Calculated properties

Q: What does DFT-HSE06 give for Ni2AgAl3 (P4/mmm)?
A: The C33 is 144.4 GPa, the C44 is 77.71 GPa, the Poisson's ratio ν_H in the Hill approximation is 0.311, the polycrystalline longitudinal sound velocity is 5.747 km/s, the aggregate shear-wave velocity V_S is 3.007 km/s and the elastic Debye temperature θ_D is 422.6 K.